Cd2Zn5Fe2S10 (space group Pma2) by hybrid DFT (HSE06) -> calculated band gap 1.5 eV
Y2NbPd9 (space group P4/mmm) by DFT (r2SCAN) -> bulk modulus 158 GPa